DFT results

PBEsol run on substitutional Al on Sc sites at the Al3Sc(111)/TiN(111) interface (Ti-terminated TiN), interface area per antisite atom 0.87 nm², commensurate at 1:4 surface cells, 0° twist, TiN strains -3.4% / -3.4% (remark: the same calculation in r2SCAN missed its lab check; an idealized interface, with no sites tried inside the TiN; the conductor would break within itself first) finished: Rice-Wang change in the work of separation per antisite atom (negative if embrittling) (antisite atom on the TiN fracture surface) = 1.49 eV